r2SCAN+U predicts that Sr3Cr(BO3)3 in R-3, No. 148 (at 300 K) has a lattice contribution to the thermal conductivity of 3.2 W m-1 K-1, an isotopically pure lattice thermal conductivity of 3.2 W m-1 K-1, a phonon thermal conductivity κ_ph in grains of size 100 nm of 2.4 W m-1 K-1, a lattice thermal diffusivity of 1.3 mm²/s, a C_V per unit volume of 2.38 MJ/(m³ K) and a heat-capacity-weighted relative anharmonic linewidth (% of phonon frequency) of 1.8.

r2SCAN meta-GGA gives Ca2PbSi3O9 in P-1 (at 600 K) an a-axis phonon thermal conductivity κ_ph of 1.3 W m-1 K-1, a lattice thermal conductivity κ_l in the b direction of 1.3 W m-1 K-1 and a lattice thermal conductivity κ_l in the c direction of 1.1 W m-1 K-1.

r2SCAN+rVV10 gives chalcopyrite CdSnP2 in I-42d (at 600 K) an a-axis phonon thermal conductivity κ_ph of 7.0 W m-1 K-1, a lattice thermal conductivity κ_l in the b direction of 7.0 W m-1 K-1 and a lattice thermal conductivity κ_l in the c direction of 7.1 W m-1 K-1.

r2SCAN+rVV10 gives AlSiAsS in P3m1, No. 156 (at 300 K) an a-axis phonon thermal conductivity κ_ph of 48 W m-1 K-1, a lattice thermal conductivity κ_l in the b direction of 48 W m-1 K-1 and a lattice thermal conductivity κ_l in the c direction of 2.9 W m-1 K-1.

r2SCAN meta-GGA predicts that Cd2ZnO3 in Imm2, No. 44 (at 300 K) has a lattice contribution to the thermal conductivity of 10 W m-1 K-1, an isotopically pure lattice thermal conductivity of 11 W m-1 K-1, a phonon thermal conductivity κ_ph in grains of size 100 nm of 6.9 W m-1 K-1, a lattice thermal diffusivity of 4.4 mm²/s, a C_V per unit volume of 2.37 MJ/(m³ K) and a heat-capacity-weighted relative anharmonic linewidth (% of phonon frequency) of 1.3.

r2SCAN+rVV10 predicts that Ba2ZnAs2 in Cmc21, No. 36 (at 300 K) has a lattice contribution to the thermal conductivity of 1.6 W m-1 K-1, an isotopically pure lattice thermal conductivity of 1.6 W m-1 K-1, a phonon thermal conductivity κ_ph in grains of size 100 nm of 1.2 W m-1 K-1, a lattice thermal diffusivity of 1.2 mm²/s, a C_V per unit volume of 1.28 MJ/(m³ K) and a heat-capacity-weighted relative anharmonic linewidth (% of phonon frequency) of 1.8.

r2SCAN meta-GGA predicts that ZnTiF6 in R-3 (at 300 K) has a lattice contribution to the thermal conductivity of 3.6 W m-1 K-1, an isotopically pure lattice thermal conductivity of 3.6 W m-1 K-1, a phonon thermal conductivity κ_ph in grains of size 100 nm of 3.1 W m-1 K-1, a lattice thermal diffusivity of 1.4 mm²/s, a C_V per unit volume of 2.65 MJ/(m³ K) and a heat-capacity-weighted relative anharmonic linewidth (% of phonon frequency) of 4.0.

r2SCAN+rVV10 predicts that WMoTe2S2 in P-6m2 (at 300 K) has a lattice contribution to the thermal conductivity of 38 W m-1 K-1, an isotopically pure lattice thermal conductivity of 45 W m-1 K-1, a phonon thermal conductivity κ_ph in grains of size 100 nm of 15 W m-1 K-1, a lattice thermal diffusivity of 22 mm²/s, a C_V per unit volume of 1.74 MJ/(m³ K) and a heat-capacity-weighted relative anharmonic linewidth (% of phonon frequency) of 0.35.

r2SCAN meta-GGA gives orthorhombic MnCoSi in Pnma (at 600 K) (remark: metallic, and in good metals electrons carry most of the heat; by PBEsol, their part is 13 W/(m K) at 300 K; the lattice part leaves out scattering by electrons, so may be too high) a lattice contribution to the thermal conductivity of 6.2 W m-1 K-1, an isotopically pure lattice thermal conductivity of 6.2 W m-1 K-1, a phonon thermal conductivity κ_ph in grains of size 100 nm of 4.8 W m-1 K-1, a lattice thermal diffusivity of 1.9 mm²/s, a C_V per unit volume of 3.32 MJ/(m³ K) and a heat-capacity-weighted relative anharmonic linewidth (% of phonon frequency) of 1.8.

r2SCAN meta-GGA predicts that Cu3Cr8SnS16 in R3m (at 600 K) (remark: metallic, and in good metals electrons carry most of the heat; the lattice part leaves out scattering by electrons, so may be too high) has a lattice contribution to the thermal conductivity of 5.5 W m-1 K-1, an isotopically pure lattice thermal conductivity of 5.5 W m-1 K-1, a phonon thermal conductivity κ_ph in grains of size 100 nm of 3.3 W m-1 K-1, a lattice thermal diffusivity of 2.4 mm²/s, a C_V per unit volume of 2.26 MJ/(m³ K) and a heat-capacity-weighted relative anharmonic linewidth (% of phonon frequency) of 2.0.

r2SCAN meta-GGA gives Ba2PrRuO6 in C2/m, No. 12 (at 300 K) a lattice contribution to the thermal conductivity of 1.9 W m-1 K-1, an isotopically pure lattice thermal conductivity of 1.9 W m-1 K-1, a phonon thermal conductivity κ_ph in grains of size 100 nm of 1.7 W m-1 K-1, a lattice thermal diffusivity of 0.85 mm²/s, a C_V per unit volume of 2.23 MJ/(m³ K) and a heat-capacity-weighted relative anharmonic linewidth (% of phonon frequency) of 3.9.

r2SCAN+U predicts that Zn2MnO4 in P4322, No. 95 (at 300 K) has an a-axis phonon thermal conductivity κ_ph of 12 W m-1 K-1, a lattice thermal conductivity κ_l in the b direction of 12 W m-1 K-1 and a lattice thermal conductivity κ_l in the c direction of 13 W m-1 K-1.